DFT results

LDA predicts that the (010) surface of SrCaO4 (C2/m) (9.5 Å film) has an ionization energy of 3.90 eV.
r²SCAN gives the (001) YBiO4 surface (No. 13) (film thickness 5.4 Å) an ionization energy of 7.50 eV.